Computed values

crystal; space group; case; functional; remark; initial-state chemical shift of the S 2p binding energy with respect to the defect-free host, averaged over 4 atoms located 2.5 Å from the center of the defect [eV]; initial-state chemical shift of the Zn 2p binding energy with respect to the defect-free host, averaged over 11 atoms located 3.9 Å from the center of the defect [eV]
zinc-blende ZnS; F-43m, cubic; lead on the zinc site, charge state +2; r2SCAN; such values missed their lab check, which had only other elements; 1.62; 0.86